Calculated properties

- GaInN₆ScY₃ (space group Cm): PBE (remark: doubtful: the cell and its end members may not have kept one structure) E_mix (ref. Y₃Sc₂InN₆ and Y₃Ga₂InN₆, both Cm) 8.430 meV per atom